TiSiC2 in P63mc, -1.6% isotropic strain within the (11-20) plane by PBE => ε_⊥ (normal to the (11-20) plane) 1.095 %